Computed values

With r²SCAN, we obtain for MoO$_{3}$ (No. 173) (ε$_{biax}$ = -2.4% in the (10$\bar{1}$0) plane) a static dielectric constant ε$_{0}$ of 18.0. When unstrained MoO3 (Pnma) is measured, the static permittivity is 18 (298 K, at 1-40 kHz).

Calculations on ZnMgLi$_{2}$H$_{6}$ (No. 146) (at a pressure of 6 GPa) with r²SCAN yield a static dielectric constant ε$_{0}$ of 11.8.

Calculations on FrRb3Br4 (Cmmm) with PBEsol yield a static dielectric constant ε$_{0}$ of 5.8.

With r²SCAN, we obtain for AgBSSe (No. 24) a static dielectric constant ε$_{0}$ of 10.2.

Calculations on Zn$_{2}$SrCl$_{4}$F$_{2}$ (No. 12) with PBEsol yield a static dielectric constant ε$_{0}$ of 8.4.

With PBEsol, we obtain for Au$_{2}$RbCs$_{3}$AsP (No. 6) (remark: doubtful) a static dielectric constant ε$_{0}$ of 14.3.

With PBEsol, we obtain for Th$_{2}$N$_{2}$BrCl (No. 99) a static dielectric constant ε$_{0}$ of 22.1.

Calculations on HfCaN$_{2}$ (No. 122) with r²SCAN yield a static dielectric constant ε$_{0}$ of 11.0.

With PBEsol, we obtain for CaNaTeI (No. 160) a static dielectric constant ε$_{0}$ of 9.6.

With r²SCAN, we obtain for K2LaYTe4 (P2/m) a static dielectric constant ε$_{0}$ of 12.0.

With PBEsol, we obtain for AlGa$_{2}$P$_{2}$N (No. 119) (remark: doubtful) a static dielectric constant ε$_{0}$ of 14.4.

With PBEsol, we obtain for ZnHgCdS$_{3}$ (No. 44) (remark: doubtful) a static dielectric constant ε$_{0}$ of 13.4.

Calculations on TlYSe$_{2}$ (No. 166) with r²SCAN yield a static dielectric constant ε$_{0}$ of 21.7.

With PBEsol, we obtain for CdCaCs$_{2}$Sb$_{2}$ (No. 115) (remark: doubtful) a static dielectric constant ε$_{0}$ of 13.3.

Calculations on SnCaBa$_{2}$Te$_{4}$ (No. 10) with PBEsol yield a static dielectric constant ε$_{0}$ of 20.5.

Calculations on PtSeO$_{4}$ (No. 82) with PBEsol (remark: doubtful) yield a static dielectric constant ε$_{0}$ of 9.0.